* Ti₂Pt₃Se₁₀ (C2/m), freestanding sheet, 1 monolayer: HSE06+D3(BJ) electron affinity 4.72 eV
* TiMn2S6, sheet: r²SCAN electron affinity 5.57 eV
* Ca₂ZrO₄ (Pbam), (010) surface plane, 14.7 Å thin film: HSEsol electron affinity 1.11 eV
* RbGeSbBr₆ (P312), (112̄0) surface plane, 10.8 Å thin film: PBEsol+D3(BJ) electron affinity 3.85 eV
* Ca2NCl (P63/mmc), (11-20) surface, 9.0 Å film: DFT-LDA (remark: doubtful: the result may owe much to the strain of another method's geometry) electron affinity 2.37 eV
* BaSiF6 (Fm-3m), (110) surface, 12.1 Å film: DFT-LDA electron affinity 2.63 eV
* orthorhombic MgSnN₂, (100) surface plane, 8.9 Å thin film: HISS electron affinity 3.93 eV
* Ag₂CuPS₄ (I4̄), (100) surface plane, 13.8 Å thin film: r²SCAN electron affinity 4.06 eV
* Li₂SrSnSe₄ (I4̄2m), (100) surface plane, 7.0 Å thin film: PBEsol+D3(BJ) electron affinity 3.85 eV
* Ga4TeSeS2, Sb substituting for Se in a sheet, 1 in 4: r2SCAN+D4 (remark: doubtful) electron affinity 5.20 eV
* Cs₂Te₃ (Immm), (100) surface plane, 8.8 Å thin film: GGA-PBEsol electron affinity 2.94 eV
* Ca3InN3 (P63/m), (0001) surface, 5.0 Å film: rMS-RPBEl electron affinity 2.48 eV